Relaxed structures from a DFT study of AlH(CH3)2 adsorbed on Al-terminated Al3Ti(110) precovered with 3.6 N(CH3)2 per nm²

They can include metastable forms and reference structures, such as a clean host or a free molecule. Learned potentials proposed many of the starting structures, and made any amorphous part.

A slab (Al67C12H37N5Ti18), relaxed in rev-vdW-DF2 with the first 48 atoms held:
139
Lattice="10.842 0 0 -2.7105 12.9145 0 0 0 27.5" pbc="T T F"
Al 1.355 2.152 6
Al 4.066 2.152 6
Al 6.776 2.152 6
Al 9.487 2.152 6
Al -1.355 6.457 6
Al 1.355 6.457 6
Al 4.066 6.457 6
Al 6.776 6.457 6
Al -1.355 10.762 6
Al 1.355 10.762 6
Al 4.066 10.762 6
Al 6.776 10.762 6
Al 0 0 7.355
Ti 2.711 0 7.355
Al 5.421 0 7.355
Ti 8.132 0 7.355
Ti 0 4.305 7.355
Al 2.71 4.305 7.355
Ti 5.421 4.305 7.355
Al 8.132 4.305 7.355
Al 0 8.61 7.355
Ti 2.711 8.61 7.355
Al 5.421 8.61 7.355
Ti 8.131 8.61 7.355
Al 1.355 2.152 8.71
Al 4.066 2.152 8.71
Al 6.776 2.152 8.71
Al 9.487 2.152 8.71
Al -1.355 6.457 8.71
Al 1.355 6.457 8.71
Al 4.066 6.457 8.71
Al 6.776 6.457 8.71
Al -1.355 10.762 8.71
Al 1.355 10.762 8.71
Al 4.066 10.762 8.71
Al 6.776 10.762 8.71
Ti 0 0 10.066
Al 2.711 0 10.066
Ti 5.421 0 10.066
Al 8.132 0 10.066
Al 0 4.305 10.066
Ti 2.71 4.305 10.066
Al 5.421 4.305 10.066
Ti 8.132 4.305 10.066
Ti 0 8.61 10.066
Al 2.711 8.61 10.066
Ti 5.421 8.61 10.066
Al 8.131 8.61 10.066
Al 1.345 2.14 11.382
Al 9.501 2.144 11.375
Al 4.07 2.159 11.417
Al 6.779 2.17 11.385
Al 1.369 6.445 11.401
Al 4.063 6.443 11.432
Al 6.776 6.446 11.44
Al 9.469 6.448 11.398
Al 6.763 10.749 11.414
Al -1.354 10.755 11.411
Al 1.347 10.762 11.411
Al 4.07 10.758 11.414
Ti 2.702 0.044 12.709
Ti 8.137 0.046 12.697
Ti 0 4.331 12.718
Ti 2.703 8.639 12.7
Ti 8.117 8.659 12.721
Ti 5.415 4.281 12.828
Al 2.68 4.274 12.913
Al 8.16 4.29 12.894
Al -0.009 8.645 12.894
Al 8.13 12.897 12.881
Al 5.418 0.036 13.025
Al 5.413 8.578 12.969
Al 1.335 2.099 14.079
Al 6.862 2.124 14.081
Al 9.523 2.12 14.068
Al 4.06 6.361 14.136
Al -1.338 6.503 14.074
Al 1.333 6.493 14.085
Al -1.383 10.735 14.129
Al 1.361 10.738 14.108
Al 4.019 10.711 14.101
Al 6.748 10.784 14.139
Al 4.026 2.112 14.182
Al 6.773 6.348 14.153
N -0.006 1.971 15.609
Al 5.47 3.791 15.593
N 2.66 6.408 15.599
N 8.19 6.448 15.6
N 0.004 10.696 15.605
N 5.338 10.811 15.62
H 7.937 0.017 15.77
H 6.805 2.554 15.765
H 7.997 8.552 15.848
H -0.094 12.791 15.836
H 0.017 4.05 15.934
H 2.403 4.322 15.874
H 8.464 4.369 15.942
H 2.839 8.501 15.896
H 0.041 8.6 15.936
H 8.086 12.771 15.851
H 5.438 8.733 16.023
H 4.324 0.926 16.215
C 4.22 2.012 16.35
C 5.121 12.041 16.407
C -0.044 0.774 16.46
C -0.004 3.122 16.518
C 2.407 5.248 16.466
C 8.52 5.321 16.489
C 2.772 7.576 16.487
C 8.087 7.64 16.459
C 0.049 9.539 16.508
C 0.054 11.894 16.453
C 5.374 9.687 16.567
H 3.227 2.216 16.781
H 4.103 12.047 16.845
H 9.547 5.45 16.876
H 1.424 5.362 16.956
H 1.028 11.964 16.974
H 0.83 0.759 17.133
H 9.894 0.789 17.09
H 4.962 2.225 17.136
H 3.667 7.483 17.128
H 7.208 7.558 17.123
H 8.981 7.723 17.099
H 0.962 9.577 17.127
H 0.878 3.089 17.184
H 9.938 3.111 17.16
H 1.892 7.634 17.151
H -0.819 9.556 17.191
H 4.465 9.68 17.194
H 6.247 9.777 17.239
H -0.735 11.853 17.224
H 5.846 12.099 17.237
H 3.165 5.178 17.256
C 5.548 4.591 17.438
H 7.844 5.289 17.352
H 5.662 5.686 17.47
H 6.388 4.14 17.989
H 4.643 4.329 18.005

A slab (Al67C12H37N5Ti18), relaxed in rev-vdW-DF2 with the first 48 atoms held:
139
Lattice="10.842 0 0 -2.7105 12.9145 0 0 0 27.5" pbc="T T F"
Al 1.355 2.152 6
Al 4.066 2.152 6
Al 6.776 2.152 6
Al 9.487 2.152 6
Al -1.355 6.457 6
Al 1.355 6.457 6
Al 4.066 6.457 6
Al 6.776 6.457 6
Al -1.355 10.762 6
Al 1.355 10.762 6
Al 4.066 10.762 6
Al 6.776 10.762 6
Al 0 0 7.355
Ti 2.711 0 7.355
Al 5.421 0 7.355
Ti 8.132 0 7.355
Ti 0 4.305 7.355
Al 2.71 4.305 7.355
Ti 5.421 4.305 7.355
Al 8.132 4.305 7.355
Al 0 8.61 7.355
Ti 2.711 8.61 7.355
Al 5.421 8.61 7.355
Ti 8.131 8.61 7.355
Al 1.355 2.152 8.71
Al 4.066 2.152 8.71
Al 6.776 2.152 8.71
Al 9.487 2.152 8.71
Al -1.355 6.457 8.71
Al 1.355 6.457 8.71
Al 4.066 6.457 8.71
Al 6.776 6.457 8.71
Al -1.355 10.762 8.71
Al 1.355 10.762 8.71
Al 4.066 10.762 8.71
Al 6.776 10.762 8.71
Ti 0 0 10.066
Al 2.711 0 10.066
Ti 5.421 0 10.066
Al 8.132 0 10.066
Al 0 4.305 10.066
Ti 2.71 4.305 10.066
Al 5.421 4.305 10.066
Ti 8.132 4.305 10.066
Ti 0 8.61 10.066
Al 2.711 8.61 10.066
Ti 5.421 8.61 10.066
Al 8.131 8.61 10.066
Al -1.355 10.768 11.341
Al 1.333 2.143 11.356
Al 6.775 2.161 11.414
Al 9.464 2.155 11.411
Al -1.338 6.462 11.426
Al 1.363 6.458 11.417
Al 4.09 6.469 11.428
Al 6.785 6.467 11.438
Al 1.359 10.764 11.357
Al 4.059 10.774 11.366
Al 4.054 2.15 11.459
Al 6.786 10.758 11.461
Ti 0.004 4.288 12.706
Ti 5.428 4.279 12.728
Ti 2.739 8.611 12.734
Ti 8.167 8.618 12.744
Ti 5.391 12.853 12.737
Al 0.035 8.581 12.842
Al 8.136 4.354 12.929
Al 5.45 8.633 12.861
Ti -0.033 12.892 12.898
Al 8.062 12.891 12.939
Al 2.725 4.289 13.035
Al 5.414 0.066 13.071
Al 1.293 2.188 13.933
Al -1.351 10.694 13.903
Al 1.435 10.676 13.963
Al 4.077 10.747 13.979
Al 6.781 2.242 14.118
Al 9.509 2.189 14.078
Al 1.411 6.535 14.126
Al 4.068 6.462 14.127
Al -1.329 6.518 14.169
Al 6.827 6.609 14.158
Al 4.055 2.185 14.282
Al 6.806 10.701 14.423
H -0.631 12.452 14.599
N 8.188 2.192 15.58
N 0.083 6.609 15.628
N 5.417 6.578 15.602
H 8.043 0.086 15.681
H 0.037 8.721 15.815
H 5.174 8.671 15.836
H 0.145 4.514 15.939
H 5.616 4.491 15.904
H 8.339 4.272 15.975
Al 2.676 0.243 16.133
N 3.722 1.924 16.259
H 1.987 3.149 16.312
H -1.994 9.831 16.318
N 6.878 10.581 16.284
C 8.233 0.936 16.353
C 8.341 3.315 16.519
C 0.187 5.444 16.527
C 5.575 5.42 16.494
C 0.124 7.831 16.454
C 5.254 7.77 16.453
H 5.514 0.877 16.633
H 1.995 11.464 16.637
H 4.883 11.162 16.695
H -2.51 12.715 16.673
H 9.217 0.797 16.823
H 0.482 1.538 16.881
C 2.917 2.995 16.879
H 3.461 3.95 16.88
C 0.93 0.544 17.032
H 1.08 7.897 17.007
C 8.017 10.054 17.006
H 0.409 10.756 17.013
C 0.988 11.696 17.026
C 4.938 1.707 17.06
H 5.571 2.61 17.075
H 9.291 3.22 17.073
H 1.142 5.472 17.085
H 6.505 5.514 17.086
H 4.341 7.677 17.07
H 6.121 7.88 17.127
H 7.473 0.937 17.152
H 4.734 5.368 17.208
H -0.706 7.835 17.183
C 5.808 10.866 17.218
H 7.524 3.323 17.26
H -0.637 5.445 17.262
H 7.775 9.107 17.539
H 5.559 9.98 17.839
H 8.389 10.764 17.773
H 2.648 2.737 17.919
H 6.081 11.674 17.929
H 1.042 0.4 18.123
H 4.687 1.449 18.106
H 1.116 11.957 18.093

A slab (Al67C12H37N5Ti18), relaxed in rev-vdW-DF2 with the first 48 atoms held:
139
Lattice="10.842 0 0 -2.7105 12.9145 0 0 0 27.5" pbc="T T F"
Al 1.355 2.152 6
Al 4.066 2.152 6
Al 6.776 2.152 6
Al 9.487 2.152 6
Al -1.355 6.457 6
Al 1.355 6.457 6
Al 4.066 6.457 6
Al 6.776 6.457 6
Al -1.355 10.762 6
Al 1.355 10.762 6
Al 4.066 10.762 6
Al 6.776 10.762 6
Al 0 0 7.355
Ti 2.711 0 7.355
Al 5.421 0 7.355
Ti 8.132 0 7.355
Ti 0 4.305 7.355
Al 2.71 4.305 7.355
Ti 5.421 4.305 7.355
Al 8.132 4.305 7.355
Al 0 8.61 7.355
Ti 2.711 8.61 7.355
Al 5.421 8.61 7.355
Ti 8.131 8.61 7.355
Al 1.355 2.152 8.71
Al 4.066 2.152 8.71
Al 6.776 2.152 8.71
Al 9.487 2.152 8.71
Al -1.355 6.457 8.71
Al 1.355 6.457 8.71
Al 4.066 6.457 8.71
Al 6.776 6.457 8.71
Al -1.355 10.762 8.71
Al 1.355 10.762 8.71
Al 4.066 10.762 8.71
Al 6.776 10.762 8.71
Ti 0 0 10.066
Al 2.711 0 10.066
Ti 5.421 0 10.066
Al 8.132 0 10.066
Al 0 4.305 10.066
Ti 2.71 4.305 10.066
Al 5.421 4.305 10.066
Ti 8.132 4.305 10.066
Ti 0 8.61 10.066
Al 2.711 8.61 10.066
Ti 5.421 8.61 10.066
Al 8.131 8.61 10.066
Al 6.78 2.149 11.416
Al 1.361 2.163 11.409
Al 4.058 2.16 11.421
Al 9.477 2.157 11.413
Al -1.343 6.468 11.405
Al 1.35 6.47 11.426
Al 4.074 6.471 11.424
Al 6.767 6.466 11.409
Al -1.365 10.77 11.397
Al 4.065 10.758 11.395
Al 6.791 10.766 11.378
Al 1.36 10.758 11.462
Ti -0.002 4.276 12.706
Ti 5.42 4.284 12.705
Ti 8.134 8.58 12.703
Ti 0 12.882 12.729
Ti 5.426 12.854 12.722
Ti 2.713 8.593 12.759
Al 0.006 0.01 12.906
Al 2.71 4.333 12.912
Al 8.128 4.301 12.908
Al -0.009 8.621 12.889
Al 5.429 8.626 12.905
Al 2.714 12.878 13.034
Al 1.336 2.209 14.107
Al 4.082 2.186 14.125
Al 6.742 2.182 14.107
Al 9.502 2.186 14.111
Al 1.364 6.522 14.147
Al 4.051 6.514 14.141
Al 6.793 6.468 14.109
Al 9.462 6.477 14.1
Al 4.087 10.744 14.147
Al -1.345 10.771 14.11
Al 6.807 10.779 14.07
Al 1.332 10.747 14.181
N 2.696 2.246 15.587
N 8.117 2.157 15.573
N -0.042 6.512 15.594
N 5.444 6.529 15.6
N 8.125 10.841 15.602
H 8.137 0.035 15.746
H 10.833 0.03 15.894
H 2.694 0.132 15.868
H 2.712 4.347 15.908
H -0.005 4.406 15.88
H 5.409 4.427 15.903
H -0.098 8.618 15.901
H 5.508 8.636 15.876
H 8.113 8.743 15.907
H 4.262 10.675 15.899
H 8.108 4.242 15.962
C 8.079 0.928 16.388
C 2.658 1.059 16.461
C 8.103 3.289 16.511
C 2.704 3.411 16.485
C -0.044 5.332 16.475
C 5.437 5.357 16.491
C -0.131 7.684 16.481
C 5.494 7.714 16.473
C 8.119 9.673 16.495
C 8.132 12.017 16.483
Al 2.655 10.607 16.58
H 7.149 0.884 16.972
H 8.925 0.923 17.097
H 1.737 1.072 17.068
H 7.203 3.245 17.149
H 1.812 3.394 17.134
H 3.593 3.38 17.138
H -0.956 5.326 17.096
H 6.341 5.358 17.126
H -1.072 7.643 17.055
H 4.62 7.736 17.137
H 6.398 7.674 17.103
H -1.832 9.689 17.146
H 7.229 9.7 17.146
H -1.811 12.002 17.123
H 7.25 11.997 17.145
H 5.298 0.271 17.222
H 3.513 1.071 17.151
H 8.987 3.248 17.172
H 0.823 5.367 17.157
H 4.561 5.394 17.161
H 0.7 7.682 17.197
H 2.658 8.053 17.383
C 2.535 12.219 17.737
C 2.629 9.057 17.825
H 1.6 12.191 18.321
H 1.733 9.127 18.464
H 3.501 9.165 18.494
H 3.369 12.169 18.46

A slab (Al67C12H37N5Ti18), relaxed in rev-vdW-DF2 with the first 48 atoms held:
139
Lattice="10.842 0 0 -2.7105 12.9145 0 0 0 27.5" pbc="T T F"
Al 1.355 2.152 6
Al 4.066 2.152 6
Al 6.776 2.152 6
Al 9.487 2.152 6
Al -1.355 6.457 6
Al 1.355 6.457 6
Al 4.066 6.457 6
Al 6.776 6.457 6
Al -1.355 10.762 6
Al 1.355 10.762 6
Al 4.066 10.762 6
Al 6.776 10.762 6
Al 0 0 7.355
Ti 2.711 0 7.355
Al 5.421 0 7.355
Ti 8.132 0 7.355
Ti 0 4.305 7.355
Al 2.71 4.305 7.355
Ti 5.421 4.305 7.355
Al 8.132 4.305 7.355
Al 0 8.61 7.355
Ti 2.711 8.61 7.355
Al 5.421 8.61 7.355
Ti 8.131 8.61 7.355
Al 1.355 2.152 8.71
Al 4.066 2.152 8.71
Al 6.776 2.152 8.71
Al 9.487 2.152 8.71
Al -1.355 6.457 8.71
Al 1.355 6.457 8.71
Al 4.066 6.457 8.71
Al 6.776 6.457 8.71
Al -1.355 10.762 8.71
Al 1.355 10.762 8.71
Al 4.066 10.762 8.71
Al 6.776 10.762 8.71
Ti 0 0 10.066
Al 2.711 0 10.066
Ti 5.421 0 10.066
Al 8.132 0 10.066
Al 0 4.305 10.066
Ti 2.71 4.305 10.066
Al 5.421 4.305 10.066
Ti 8.132 4.305 10.066
Ti 0 8.61 10.066
Al 2.711 8.61 10.066
Ti 5.421 8.61 10.066
Al 8.131 8.61 10.066
Al 6.762 6.459 11.343
Al 1.351 2.144 11.373
Al 9.516 2.145 11.373
Al 6.792 2.175 11.38
Al 1.373 6.439 11.392
Al 4.056 6.449 11.406
Al -1.359 10.75 11.441
Al 1.335 10.748 11.409
Al 4.063 10.765 11.412
Al 6.767 10.752 11.422
Al 4.08 2.153 11.456
Al 9.475 6.456 11.454
Ti 2.697 0.049 12.728
Ti 8.142 0.036 12.692
Ti 0.009 4.367 12.742
Ti 2.7 8.62 12.701
Ti 8.104 8.597 12.749
Ti 5.446 4.304 12.776
Al 2.704 4.263 12.891
Al -0.002 8.565 12.898
Al 5.384 8.632 12.899
Al 8.136 12.875 12.905
Al 5.401 0.034 13.025
Al 8.178 4.29 12.988
Al 6.775 6.503 13.909
Al 9.51 2.101 14.038
Al 6.85 2.035 14.07
Al 1.336 2.135 14.063
Al 1.374 6.431 14.116
Al 4.074 6.396 14.081
Al 1.384 10.725 14.075
Al 4.03 10.71 14.113
Al 6.771 10.749 14.148
Al -1.399 10.638 14.156
Al 4.067 2.184 14.329
Al 9.451 6.557 14.423
Al 6.044 4.137 15.35
N -0.034 2.109 15.568
N 2.764 6.327 15.612
N 0.045 10.729 15.557
N 5.367 10.787 15.614
H 6.895 2.517 15.711
H -0.095 4.216 15.706
H -0.057 12.843 15.663
H 2.644 4.22 15.835
H 5.295 12.908 15.773
H 10.831 0.019 15.947
H 2.866 8.42 15.929
H 0.115 8.653 15.995
H 5.437 8.703 15.994
H 7.445 7.828 16.115
N 9.271 6.798 16.269
C 0.085 11.98 16.331
C 4.087 2.022 16.382
C -0.173 3.339 16.366
C 2.805 5.116 16.45
C 5.217 12.018 16.416
C -0.041 0.97 16.499
C 2.866 7.488 16.514
C 0.182 9.619 16.513
C 5.409 9.65 16.55
H 4.706 1.152 16.653
H 3.067 1.84 16.762
H 0.251 5.927 16.849
H 1.059 12.089 16.843
H 9.686 3.371 16.872
C 8.209 7.58 16.866
H 4.23 12.037 16.917
H 4.475 2.875 16.956
H 3.777 5.03 16.961
H 1.149 9.691 17.042
H 9.89 0.995 17.121
H 0.614 3.394 17.138
H 3.798 7.431 17.104
H -0.707 11.983 17.1
H 0.829 1.022 17.176
C 6.379 4.716 17.219
H 2.029 5.156 17.232
H 2.021 7.506 17.222
H 4.518 9.656 17.203
H 6.305 9.714 17.194
H 5.996 12.064 17.195
H 7.471 4.827 17.329
C -0.635 6.395 17.294
H 8.577 8.542 17.282
H -0.619 9.67 17.27
H 5.917 5.679 17.484
H 7.719 7.04 17.699
H 6.049 3.957 17.945
H -0.288 7.261 17.9
H -1.083 5.676 18.014

A slab (Al67C12H37N5Ti18), relaxed in rev-vdW-DF2 with the first 48 atoms held:
139
Lattice="10.842 0 0 -2.7105 12.9145 0 0 0 27.5" pbc="T T F"
Al 1.355 2.152 6
Al 4.066 2.152 6
Al 6.776 2.152 6
Al 9.487 2.152 6
Al -1.355 6.457 6
Al 1.355 6.457 6
Al 4.066 6.457 6
Al 6.776 6.457 6
Al -1.355 10.762 6
Al 1.355 10.762 6
Al 4.066 10.762 6
Al 6.776 10.762 6
Al 0 0 7.355
Ti 2.711 0 7.355
Al 5.421 0 7.355
Ti 8.132 0 7.355
Ti 0 4.305 7.355
Al 2.71 4.305 7.355
Ti 5.421 4.305 7.355
Al 8.132 4.305 7.355
Al 0 8.61 7.355
Ti 2.711 8.61 7.355
Al 5.421 8.61 7.355
Ti 8.131 8.61 7.355
Al 1.355 2.152 8.71
Al 4.066 2.152 8.71
Al 6.776 2.152 8.71
Al 9.487 2.152 8.71
Al -1.355 6.457 8.71
Al 1.355 6.457 8.71
Al 4.066 6.457 8.71
Al 6.776 6.457 8.71
Al -1.355 10.762 8.71
Al 1.355 10.762 8.71
Al 4.066 10.762 8.71
Al 6.776 10.762 8.71
Ti 0 0 10.066
Al 2.711 0 10.066
Ti 5.421 0 10.066
Al 8.132 0 10.066
Al 0 4.305 10.066
Ti 2.71 4.305 10.066
Al 5.421 4.305 10.066
Ti 8.132 4.305 10.066
Ti 0 8.61 10.066
Al 2.711 8.61 10.066
Ti 5.421 8.61 10.066
Al 8.131 8.61 10.066
Al 1.346 2.158 11.351
Al 6.789 2.159 11.408
Al 9.476 2.152 11.402
Al -1.347 6.462 11.415
Al 1.351 6.467 11.433
Al 6.768 6.472 11.404
Al 4.066 10.744 11.449
Al -1.35 10.764 11.389
Al 1.358 10.755 11.352
Al 6.789 10.767 11.368
Al 4.062 2.156 11.457
Al 4.073 6.466 11.453
Ti -0.007 4.286 12.704
Ti 5.419 4.257 12.733
Ti 2.707 8.622 12.738
Ti 5.425 12.833 12.747
Al -0.003 8.595 12.848
Ti 8.145 8.614 12.754
Ti 2.725 0.013 12.863
Al 8.135 4.291 12.9
Al 5.429 8.628 12.857
Al 8.107 12.906 12.947
Al 2.7 4.355 13.043
Al 2.765 12.865 12.962
Al 1.267 2.192 13.923
Al 1.368 10.679 13.945
Al 6.809 10.743 13.996
Al -1.354 10.766 14.014
Al 6.756 2.203 14.109
Al 9.479 2.155 14.081
Al -1.342 6.49 14.133
Al 6.836 6.45 14.069
H 3.947 0.396 14.217
Al 1.394 6.568 14.165
Al 4.084 6.598 14.21
Al 4.009 2.303 14.313
Al 4.064 10.636 14.421
N 8.144 2.159 15.582
N 0.004 6.614 15.633
N 5.576 6.556 15.603
H 7.934 0.06 15.69
H -0.089 8.727 15.838
Al 2.447 0.338 15.915
H 0.095 4.519 15.941
H 5.405 4.461 15.891
H 5.756 8.654 15.897
H 8.306 4.236 15.973
N 3.586 1.989 16.241
H 2.302 9.228 16.216
H 1.92 3.301 16.292
N 4.072 10.362 16.268
C 8.097 0.91 16.367
C 8.285 3.282 16.521
C 0.09 5.448 16.532
C 5.547 5.378 16.485
C 5.906 7.72 16.45
C -0.099 7.827 16.469
H 1.672 11.583 16.548
H 5.311 0.835 16.637
H -2.659 12.729 16.65
H 0.181 1.589 16.688
H 5.929 11.266 16.736
H 6.96 7.666 16.783
C 0.727 0.654 16.883
H 9.035 0.753 16.919
C 2.798 3.046 16.902
C 3.084 9.529 16.926
H 0.076 10.881 16.904
C 0.663 11.816 16.926
H 3.387 3.965 17.041
H 6.491 5.297 17.049
H -1.042 7.819 17.046
H 7.275 0.94 17.099
C 4.756 1.674 17.075
H 9.219 3.181 17.101
H 1.013 5.495 17.139
H 5.433 2.544 17.159
H 7.448 3.297 17.24
H -0.77 5.428 17.225
H 4.727 5.475 17.22
H 0.743 7.881 17.181
C 5.058 10.81 17.231
H 5.268 7.729 17.348
H 3.528 8.598 17.338
H 5.44 9.969 17.845
H 2.599 10.053 17.773
H 2.443 2.708 17.893
H 4.638 11.548 17.947
H 0.94 0.611 17.968
H 0.775 12.093 17.991
H 4.45 1.383 18.096

A slab (Al67C12H37N5Ti18), relaxed in rev-vdW-DF2 with the first 48 atoms held:
139
Lattice="10.842 0 0 -2.7105 12.9145 0 0 0 27.5" pbc="T T F"
Al 1.355 2.152 6
Al 4.066 2.152 6
Al 6.776 2.152 6
Al 9.487 2.152 6
Al -1.355 6.457 6
Al 1.355 6.457 6
Al 4.066 6.457 6
Al 6.776 6.457 6
Al -1.355 10.762 6
Al 1.355 10.762 6
Al 4.066 10.762 6
Al 6.776 10.762 6
Al 0 0 7.355
Ti 2.711 0 7.355
Al 5.421 0 7.355
Ti 8.132 0 7.355
Ti 0 4.305 7.355
Al 2.71 4.305 7.355
Ti 5.421 4.305 7.355
Al 8.132 4.305 7.355
Al 0 8.61 7.355
Ti 2.711 8.61 7.355
Al 5.421 8.61 7.355
Ti 8.131 8.61 7.355
Al 1.355 2.152 8.71
Al 4.066 2.152 8.71
Al 6.776 2.152 8.71
Al 9.487 2.152 8.71
Al -1.355 6.457 8.71
Al 1.355 6.457 8.71
Al 4.066 6.457 8.71
Al 6.776 6.457 8.71
Al -1.355 10.762 8.71
Al 1.355 10.762 8.71
Al 4.066 10.762 8.71
Al 6.776 10.762 8.71
Ti 0 0 10.066
Al 2.711 0 10.066
Ti 5.421 0 10.066
Al 8.132 0 10.066
Al 0 4.305 10.066
Ti 2.71 4.305 10.066
Al 5.421 4.305 10.066
Ti 8.132 4.305 10.066
Ti 0 8.61 10.066
Al 2.711 8.61 10.066
Ti 5.421 8.61 10.066
Al 8.131 8.61 10.066
Al 1.363 2.157 11.426
Al 4.06 2.158 11.418
Al 6.783 2.16 11.419
Al 9.479 2.159 11.428
Al -1.345 6.465 11.421
Al 1.348 6.465 11.416
Al 4.071 6.468 11.416
Al 6.769 6.468 11.42
Al -1.366 10.766 11.407
Al 1.355 10.762 11.402
Al 4.068 10.763 11.397
Al 6.787 10.766 11.409
Ti 0.001 4.267 12.729
Ti 5.422 4.3 12.71
Ti 8.132 8.581 12.709
Ti 0.006 12.866 12.718
Ti 5.417 12.868 12.721
Ti 2.71 8.609 12.768
Al 2.708 4.297 12.925
Al 8.136 4.32 12.936
Al -0.01 8.614 12.882
Al 5.432 8.612 12.877
Al 8.132 12.906 12.917
Al 5.421 0.01 13.023
Al 4.058 10.749 14.036
Al 4.098 2.207 14.113
Al 6.749 2.217 14.111
Al -1.368 6.515 14.143
Al 1.374 6.487 14.111
Al 4.048 6.491 14.119
Al -1.343 10.772 14.119
Al 1.365 10.75 14.058
Al 6.77 10.77 14.124
Al 1.353 2.145 14.153
Al 9.494 2.164 14.15
Al 6.776 6.519 14.152
N 2.764 2.146 15.616
N 8.085 2.18 15.615
N 0.031 6.575 15.609
N 5.376 6.607 15.632
N 8.137 10.829 15.625
H 2.877 0.027 15.801
H 8.003 0.066 15.79
H 0.056 8.69 15.827
H 5.338 8.722 15.838
H 0.009 0.025 15.898
H -0.002 4.479 15.943
H 8.15 8.724 15.929
H 2.684 4.234 15.978
H 8.15 4.272 15.972
H 5.416 4.515 15.971
C 2.944 0.927 16.429
C 7.931 0.961 16.428
C 0.158 7.783 16.439
C 2.737 3.289 16.54
C 8.102 3.328 16.536
C 0.034 5.416 16.52
C 5.38 5.453 16.546
C 5.256 7.818 16.458
C 8.156 9.654 16.518
C 8.147 12.017 16.498
H 3.937 0.931 16.917
H 6.943 0.95 16.928
H 1.15 7.802 16.927
H 4.273 7.836 16.969
H 4.879 11.034 16.99
H 0.946 5.42 17.144
H -1.793 12.01 17.134
H 2.177 0.874 17.222
H 8.711 0.912 17.208
H 1.862 3.221 17.211
H 3.645 3.297 17.168
H 7.193 3.331 17.162
H 8.977 3.267 17.209
H -0.838 5.458 17.198
H 4.47 5.455 17.174
H 6.255 5.498 17.221
H -0.61 7.792 17.232
H 6.042 7.838 17.233
H -1.782 9.677 17.152
H 7.278 9.669 17.185
H 1.432 11.19 17.247
H 7.265 12.011 17.16
Al 2.572 10.32 17.965
C 4.456 10.884 17.996
H 5.081 10.144 18.522
H 4.559 11.843 18.532
H 2.596 7.934 19.002
H 0.989 8.661 19.243
C 2.066 8.878 19.207
H 2.378 9.186 20.222

A slab (Al66C10H30N5Ti18), relaxed in rev-vdW-DF2 with the first 48 atoms held:
129
Lattice="10.842 0 0 -2.7105 12.9145 0 0 0 27.5" pbc="T T F"
Al 1.355 2.152 6
Al 4.066 2.152 6
Al 6.776 2.152 6
Al 9.487 2.152 6
Al -1.355 6.457 6
Al 1.355 6.457 6
Al 4.066 6.457 6
Al 6.776 6.457 6
Al -1.355 10.762 6
Al 1.355 10.762 6
Al 4.066 10.762 6
Al 6.776 10.762 6
Al 0 0 7.355
Ti 2.711 0 7.355
Al 5.421 0 7.355
Ti 8.132 0 7.355
Ti 0 4.305 7.355
Al 2.71 4.305 7.355
Ti 5.421 4.305 7.355
Al 8.132 4.305 7.355
Al 0 8.61 7.355
Ti 2.711 8.61 7.355
Al 5.421 8.61 7.355
Ti 8.131 8.61 7.355
Al 1.355 2.152 8.71
Al 4.066 2.152 8.71
Al 6.776 2.152 8.71
Al 9.487 2.152 8.71
Al -1.355 6.457 8.71
Al 1.355 6.457 8.71
Al 4.066 6.457 8.71
Al 6.776 6.457 8.71
Al -1.355 10.762 8.71
Al 1.355 10.762 8.71
Al 4.066 10.762 8.71
Al 6.776 10.762 8.71
Ti 0 0 10.066
Al 2.711 0 10.066
Ti 5.421 0 10.066
Al 8.132 0 10.066
Al 0 4.305 10.066
Ti 2.71 4.305 10.066
Al 5.421 4.305 10.066
Ti 8.132 4.305 10.066
Ti 0 8.61 10.066
Al 2.711 8.61 10.066
Ti 5.421 8.61 10.066
Al 8.131 8.61 10.066
Al 1.333 2.147 11.371
Al 6.783 2.161 11.391
Al 9.464 2.157 11.42
Al -1.338 6.469 11.433
Al 1.36 6.463 11.424
Al 4.086 6.469 11.427
Al 6.782 6.47 11.439
Al -1.351 10.757 11.365
Al 1.353 10.769 11.399
Al 4.061 10.768 11.36
Al 4.053 2.153 11.455
Al 6.781 10.759 11.453
Ti 0.012 4.281 12.717
Ti 5.434 4.277 12.724
Ti 2.716 8.635 12.746
Ti -0.022 12.896 12.749
Ti 5.402 12.85 12.726
Ti 8.153 8.627 12.755
Al 8.142 4.349 12.921
Al 0.014 8.619 12.85
Al 5.436 8.646 12.874
Al 5.411 0.062 12.998
Al 8.089 12.867 13.009
Al 2.732 4.275 13.063
Al 1.333 2.137 13.983
Al -1.332 10.75 13.977
Al 1.35 10.777 14.047
Al 4.032 10.759 13.978
Al 6.784 2.209 14.076
Al 9.521 2.194 14.098
Al 1.389 6.547 14.127
Al 4.038 6.504 14.111
Al -1.352 6.531 14.164
Al 6.807 6.556 14.162
Al 4.061 2.121 14.324
Al 6.785 10.727 14.416
N 8.15 2.191 15.556
N 5.383 6.515 15.587
N 0.051 6.594 15.622
H 8.135 0.077 15.663
H 5.375 4.393 15.833
H -0.002 8.707 15.842
H 0.123 4.488 15.909
H 5.371 8.616 15.873
H 8.145 4.277 15.959
H 5.127 0.182 16.233
N 4.006 1.968 16.184
C 8.191 0.942 16.34
N 6.811 10.665 16.277
C 5.323 5.31 16.439
H -1.987 10.144 16.399
C 8.155 3.32 16.502
H 2.753 3.637 16.459
C 0.147 5.413 16.505
C 5.321 7.696 16.467
C 0.061 7.806 16.467
H 4.76 11.07 16.615
C 4.415 0.751 16.854
H 9.134 0.869 16.912
H 7.345 0.898 17.047
C 3.057 2.714 16.979
H 4.38 5.296 17.012
H 3.554 0.077 17.07
H 9.057 3.281 17.139
H 1.091 5.437 17.081
H 4.381 7.694 17.05
H 0.993 7.859 17.059
C 7.993 10.356 17.053
H 2.128 2.131 17.192
H 7.269 3.269 17.157
H 6.159 5.313 17.161
H -0.691 5.4 17.225
H 6.171 7.694 17.174
H -0.797 7.798 17.163
C 5.69 10.86 17.171
H 7.844 9.461 17.698
H 8.281 11.194 17.723
H 4.905 0.969 17.826
H 5.501 9.962 17.796
H 5.862 11.696 17.88
H 3.483 3 17.964
